DFT results

Calculations on the reaction O-H* + W(NtBu)2(NMe2)2 → O-W(NtBu)2(NMe2)* + HNMe2 (first ligand exchange) on hydroxylated α-Al2O3(0001) with 15.3 bridging OH/nm² (1.37 nm² cell) with r2SCAN+rVV10 (remark: not checked against measurements; other bonds change too) yield an E_rxn (separated products vs. separated reactants) of -1.47 eV and a reaction energy excluding product desorption (separated reactants to adsorbed products) of -0.72 eV.

Calculations on gaseous tBuNHNH2 (name: tert-butylhydrazine) with PBE0-D3(BJ)//ωB97X-D3(BJ) yield a vertical ionisation energy (VIE) of 8.75 eV and an IP_ad of 7.02 eV.

With HSE06 hybrid DFT, we obtain for interstitial Ti (Ti_i) diffusion in zinc-blende BN (path: the lowest for long-range travel, charge +2) (remark: a rival form or path lies close; not checked against measurements) a lowest eigenvalue of the saddle-point elastic dipole tensor relative to the orientation-averaged ground state (positive for lattice expansion) of -15.5 eV, a middle eigenvalue of ΔP = P_saddle − ⟨P_ground state⟩, with ⟨ ⟩ the average over orientations (positive for lattice expansion) of 2.7 eV and a largest principal value of the saddle-point elastic dipole tensor relative to the orientationally averaged ground-state dipole tensor (positive for lattice expansion) of 12.9 eV.

With r2SCAN meta-GGA, we obtain for a B-for-C substitution in 4H-SiC (on the quasi-cubic site of C, net spin 2 μB at charge +1 and 1 μB at charge 0) (remark: the carrier changes its orbital on the way; one charge would lose its carrier to a band; such barriers missed their lab check, and real ones can be far lower) a height of the crossing point above the initial-state minimum in the configuration coordinate diagram, hole capture at q = 0 of 0.11 eV and an activation barrier for capture of a hole at charge 0, Marcus model of 0.10 eV.